PBEsol predicts that Hf2In2C (R-3m) (+3% biaxial strain in the (0001) plane) has a density of states within about 0.2 eV of the Fermi level of 0.379 states/eV per atom, an energy relative to the unstrained cell of 25.70 meV/atom and a mean in-plane stress, positive in tension of 6.865 GPa.
r2SCAN predicts that trigonal Zn2TlKP2 (P-3m1, No. 164) (on the lattice of RbTlZn2P2) has an elastic constant C33 of 48.36 GPa, an elastic constant C44 of 15.50 GPa, a Poisson's ratio (Hill average) of 0.224, a longitudinal speed of sound in a polycrystal of 3.901 km/s, a transverse speed of sound in a polycrystal of 2.326 km/s and an elastic Debye temperature of 262.9 K.
HSE06 predicts that trigonal Cu3Y3SeS5 (P31m, No. 157) has a calculated band gap of 2.43 eV.
SevenNet-0+D3(BJ) (machine-learned potential) predicts that triclinic C22H15Br2O6P (P1, No. 1) has a bulk modulus of 12 GPa.
PBEsol+SOC predicts that triclinic FeCuBr2I2 (P1, No. 1) has a net moment of 0.00 μB per atom.
r2SCAN predicts that orthorhombic Lu2S2Te (Immm, No. 71) (remark: doubtful) has a mean electron mass of 0.35 electron masses.
r2SCAN gives Ca4Co3Ir3Pb2 (R-3m) a lattice constant a of 5.491 Å, a lattice constant c of 27.09 Å, a density of 9.356 g/cm³, a mean distance to the nearest neighbour of 2.859 Å, a shortest distance from Ca to its first shell of neighbours of 3.035 Å and a longest distance from Ca to its first shell of neighbours of 3.511 Å.
r2SCAN predicts that tetragonal ZrTi2GeO8 (I-42m, No. 121) has a volume of 10.2 Å³ per atom.
PBEsol predicts that tetragonal GaRh4Mg3 (P4/mmm, No. 123) has a volume of 14.3 Å³ per atom.
r2SCAN predicts that tetragonal ZnSc2Sb4 (P-4m2, No. 115) (+0.8% biaxial strain in the (001) plane) has a volume of 24.5 Å³ per atom.
TM gives cubic PtRhCr4 (F-43m, No. 216) a volume of 12.2 Å³ per atom.
r2SCAN predicts that rhombohedral Bi4Cu2Ag (R-3m, No. 166) (at 3 GPa) has a volume of 23.7 Å³ per atom.
r2SCAN gives Ba2IrNiO6 (Fm-3m) (remark: doubtful: the cell isn't fully relaxed) a shear modulus (Hill average) of 72.22 GPa, a Young's modulus (Hill average) of 182.9 GPa, an elastic constant C11 of 205.5 GPa, an elastic constant C12 of 93.00 GPa, an elastic constant C44 of 85.35 GPa and a largest spin moment on one atom of 1.734 μB.
PET-OMat-S (machine-learned potential) predicts that Si2HfVN4 (R3m) has a lowest optical phonon at the zone centre (negative if imaginary) of -133.7 cm⁻¹.
HSE06 gives orthorhombic CuMoHf6 (Pmmm, No. 47) an energy of formation of 0.03 eV per atom.
MACE-MPA-0 (machine-learned potential) gives InAl5As3P3 (P3m1) a bulk modulus of 82 GPa.